Q: What does r²SCAN give for Ba<sub>2</sub>Ge<sub>2</sub>OY<sub>2</sub>(100) surface (#139) (slab thickness = 4.6 Å)?
A: The mean distance to the nearest neighbour is 2.694 Å, the distance between the film's outermost nuclei is 3.962 Å and the shortest distance between two atoms is 2.169 Å.

Task: estimate the SG4 result for CaLi<sub>2</sub>S<sub>6</sub>Y<sub>3</sub> (#12).
Answer: density of states within about 0.4 eV of the Fermi level 0.212 states/eV per atom and energy of mixing from CaYS2 and LiYS2 in the R-3m structure -3.318 meV/atom

Task: estimate the rev-vdW-DF2 result for a neutral vanadium monovacancy in CoTa<sub>2</sub>V<sub>3</sub> (#166) (24-atom supercell).
Answer: density of states within about 0.4 eV of the Fermi level 1.154 states/eV per atom

When Au3Cu (ordered L1_2, Pm-3m) is measured, the band gap is 0 eV (metallic, no gap).
Task: estimate the vdW-DF-cx result for Au3Cu (Pmmm).
Answer: theoretical band gap 0.00 eV